DFT results

r²SCAN+rVV10 predicts that ZnGeAsP in I212121 has a maximum directional lattice thermal conductivity at 300 K from the Boltzmann transport equation with r2SCAN of 24.43 W/m-K. r2SCAN predicts that La₃NTe₃ in Pnma, No. 62 has a maximum directional lattice thermal conductivity at 300 K from the Boltzmann transport equation with r2SCAN of 1.66 W/m-K.